Simulation summary

BaCdBiF [P4/nmm] by DFT-r2SCAN => incompressibility 40 GPa
Li2SiSeO6 [R3], at the lattice parameters of Li2SiTeO6 by PET-OMat-S (machine-learned potential) => incompressibility 60 GPa
Ti5Sn [Cmmm] by DFT-PBEsol => incompressibility 119 GPa
HgZn5S4Te2 [R3] by DFT-PBEsol => incompressibility 64 GPa
Li3VS3Te [R3m] by DFT-PBEsol => incompressibility 11 GPa
Rb2NaMnH6 [P-3m1] by DFT-PBEsol => incompressibility 13 GPa
SrGeF6 (strontium hexafluorogermanate) [Fm-3m] by DFT-r2SCAN => incompressibility 55 GPa
Hg2Zn2SeTe3 [P-4m2] by MACE-MPA-0 (machine-learned potential) => incompressibility 41 GPa